Computed values

r2SCAN meta-GGA run on BaF₅Tm in C2/c finished: electron effective mass m* = 0.65 m_0
r2SCAN meta-GGA run on LuIrSn in P-62m finished: atomic volume = 20.2 A^3/atom
r2SCAN meta-GGA run on YSeF in Cmcm finished: hole effective mass along the c axis = 0.41 m_0, hole effective mass along a = 0.76 m_0, m*h,b = 9.6 m_0
r2SCAN meta-GGA run on PtSi₂Sr in R3̄m finished: calculated band-gap energy = 0.00 eV
r2SCAN meta-GGA run on CaGaS₄Sc in Imma finished: formation energy relative to the convex hull = 102 meV/atom, cohesive energy Ec = 4.66 eV atom⁻¹, theoretical density = 3.07 g/cm3
r2SCAN+rVV10 run on Au₂Ba₃Bi₂ in C2/m finished: optical dielectric constant (real part, 633 nm) = 7.6, imaginary permittivity ε″ at 633 nm = 9.0
r2SCAN+rVV10 run on C₄H₃BrClN₃ in P2₁/c finished: mean Bader basin volume V_Bader of C = 8.1 Å^3, mean Bader basin volume V_Bader of H = 3.8 Å^3, mean Bader basin volume V_Bader of N = 15.8 Å^3, mean Bader basin volume V_Bader of Br = 34.4 Å^3, mean Bader basin volume V_Bader of Cl = 29.3 Å^3
r2SCAN+U run on LiNa₃NiO₆Ru in C2 finished: formation energy = -1.61 eV atom⁻¹